r²SCAN gives In4Ga2N5As (P1) a density of states within about 0.4 eV of the Fermi level of 0.071 states/eV per atom.